DFT results

According to DFT (PBEsol), the La-Y-Bi compound LaYBi2 (R-3m, no. 166) has a volume per atom of 32.7 Å³ per atom.
At the DFT (PBEsol) level, the Ir-Pd compound IrPd3 (I4/mmm, no. 139) shows a density of states within about 0.2 eV of the Fermi energy of 1.646 states/eV per atom and an avg. Fermi velocity v_F of 2.791 10⁵ m/s.
At the HISS+SOC level, the (11-20) surface of In4AlN3P2 (R3m) (5.5 Å film) shows a theoretical bandgap energy of 1.63 eV.
At the r2SCAN meta-GGA level, the V(Zn)^{×} defect (next to 1 Ca, 6 Co and 7 Zn) in Ca-Co-Zn compound CaCo5Zn7 (C2, no. 5) (26-atom supercell, referenced to the pure elements) shows an E_f of 1.45 eV.
According to optPBE-vdW, Fe3Ga2Ge4 (Cmcm) has a theoretical bandgap energy of 0.00 eV.
At the HSE06+D3(BJ) level, the Cd(Ti) defect in 1T-TiS2 (P-3m1, no. 164) (1/9 substitution) shows a theoretical widest gap in the density of states around E_F of 0.337 eV and a theoretical HOMO-LUMO energy gap ΔE_HL of 0.000 eV. Measurements on undoped TiS2 (1T, P-3m1) find a band gap of 0.17 eV.
At the r2SCAN meta-GGA level, a (110)-oriented surface of Sc-Pt-In compound ScPt2In (P4/mmm, no. 123) (film 7.3 angstroms in thickness) shows a density of states within about 0.2 eV of the Fermi energy of 0.344 states/eV per atom.
According to DFT (PBEsol), vanadium substituting for molybdenum in Chevrel-phase Mo3S4 (1/12 substitution) (remark: doubtful: the moment doesn't fit the electron count, so bands are partly filled on this k-mesh) has a net spin magnetisation per cell of 0.504 μ_B and a highest spin moment of any atom of 0.222 μ_B.
According to OFR2, the O(i)^{×} defect in hafnium niobium iridium oxide (HfNb2IrO8) (Cmmm, no. 65) (24-atom supercell, referenced to the pure elements) (remark: doubtful: it includes the strain energy of another functional's geometry) has an E_f of -0.38 eV.
At the DFT-LDA level, the Pd(Cu) defect (site 1 of 2) in Yb-Cu compound YbCu2 (P6_3/mmc, no. 194) (1/24 substitution) (remark: doubtful: it includes the strain energy of another functional's geometry) shows a substitution energy of -1.20 eV.
According to PET-OMat-S (machine-learned potential), the Fe-Ir-Zn compound Fe2Ir3Zn (P4/mmm, no. 123) has a volume per atom of 13.1 Å³ per atom.
According to HSE06 hybrid DFT, a (110)-oriented surface of zinc tin oxide (Zn2SnO4) (Cmmm, no. 65) (film 4.8 angstroms in thickness) has a theoretical direct gap E_g,dir of 3.352 eV.